Computed values

In₂Ge₂O₇ (space group Fd-3m) by DFT-HSE06 -> lattice constant a 9.724 angstrom, D_calc 7.034 g/cc, nearest-neighbor distance averaged over all atoms 1.942 angstrom, minimum first-shell distance around Ge 1.881 angstrom, maximum distance from Ge to its first-shell neighbors 1.881 angstrom
In₂Sr₆O (space group Fm-3m), +0.5% uniaxial strain along [111] by DFT-r2SCAN -> lattice constant a 10.69 angstrom, D_calc 4.195 g/cc, nearest-neighbor distance averaged over all atoms 2.842 angstrom, minimum first-shell distance around Sr 2.576 angstrom, maximum distance from Sr to its first-shell neighbors 2.576 angstrom, average transverse strain -0.090 %
AlB2-type VB₂, -2.4% biaxial strain in the (0001) plane by DFT-r2SCAN -> lattice constant a 2.915 angstrom, c-axis length 3.054 angstrom, D_calc 5.360 g/cc, nearest-neighbor distance averaged over all atoms 1.880 angstrom, minimum first-shell distance around B 1.683 angstrom, maximum distance from B to its first-shell neighbors 1.683 angstrom; vs observed: unstrained VB2 (AlB2 type, P6/mmm): density 5.1 g/cm³ (X-ray density); unstrained VB2 (C32, P6/mmm): a = 3, c = 3.06 Å
ordered Nb₂W₂.₅Mo₀.₅ (space group P4/mmm) by DFT-r2SCAN -> lattice constant a 3.213 angstrom, c-axis length 16.11 angstrom, D_calc 13.85 g/cc, nearest-neighbor distance averaged over all atoms 2.776 angstrom, minimum first-shell distance around W 2.752 angstrom, maximum distance from W to its first-shell neighbors 3.248 angstrom